DFT results

Calculations on Fm-3m TiN(100) on I4/mmm Ba4As2O(001) with r2SCAN+rVV10 yield a shortest film–substrate distance of 2.61 Å and an interfacial dipole of 0.835 eV.
Calculations on Pm-3m NbRh3(100) on Pnma BaCu2S2(001) with r2SCAN+rVV10 yield a shortest film–substrate distance of 2.32 Å and an interfacial dipole of 0.430 eV.